Calculated properties

1. ZrNbSi2 (R-3m, rhombohedral): GGA-PBE (remark: doubtful: it includes the strain energy of another functional's geometry) formation energy -0.5 eV per atom
2. BaV2H2 (P-3m1, trigonal): LAK (remark: doubtful: it includes the strain energy of another functional's geometry) formation energy 0.5 eV per atom
3. cubic trivanadium silicide: r²SCAN formation energy -0.5 eV per atom [observed: formation enthalpy -36 kcal/mol (298 K)]
4. WTa2Pt (P4/mmm): PW91 formation energy -0.3 eV per atom